GGA-PBEsol run on Ta-Al compound TaAl in P4/mmm, ε = +2% along [001], all other strain components zero finished: lowest zone-centre optic mode frequency (negative when imaginary) = 204.9 1/cm
PBE+D3(BJ) run on zinc-blende AlSb, in the GaSb lattice finished: ν (Hill average) = 0.278, isotropic aggregate VP = 4.728 km s⁻¹, vt (polycrystal) = 2.624 km s⁻¹, θD^el = 283.9 K [lab value: unstrained AlSb (F-43m): Poisson's ratio = 0.26 (polycrystal, 298 K), longitudinal speed of sound = 4.91 km/s, transverse speed of sound = 2.84 km/s; unstrained AlSb (zincblende, F-43m): Debye temperature = 292 K (300 K)]